Simulation summary

Q: What does HSE06-D3(BJ)//r2SCAN+rVV10 give for the reaction [C2H3O2]* + Mo(NtBu)2(NMe2)2 → NMe2* + [C2H3O2]Mo(NtBu)2(NMe2) (Mo(NtBu)2(NMe2)2 = bis(tert-butylimido)bis(dimethylamido)molybdenum) at a full inhibitor layer of acetic acid (bound by AcOH + NH2* → C2H3O2* + NH3; 4.3 per nm²) on a-Si₃N₄ slab terminated by NH₂ (4.3 nm⁻²) and NH (4.3 nm⁻²) (1.16 nm² surface unit cell) (remark: not checked against measurements; its edge-sharing tetrahedra may be unusually reactive; one patch of a glass that a learned potential made; other bonds change too; the slab has a lower form)?
A: The ΔE_rxn (separated reactants → adsorbed products) is 0.47 eV and the energy of the separated products relative to the separated reactants is 1.37 eV.